Computed values

Compound & Space group & Method & Result \\
\hline
CsAc(SO4)2 & P21/m & r2SCAN & calculated minimum direct band gap with spin-orbit coupling 6.52 eV \\
AgF$_{5}$Mn & P-1, no. 2 & r²SCAN+U & magnetic polarization J 0.36 T; degree of spin polarisation at the Fermi energy 100 % \\